First-principles data

Within r2SCAN meta-GGA, orthorhombic Mg$_2$CoB$_6$ (Pbam, No. 55) (remark: metallic, and in good metals electrons carry most of the heat) is found to have a bulk over shear modulus of 1.22, a longitudinal sound speed of 10.4 km/s, a transverse sound speed of 6.52 km/s, a mean sound speed of 7.18 km/s, a Debye temperature of 1039 K and a minimum lattice thermal conductivity of 3.1 W/(m K).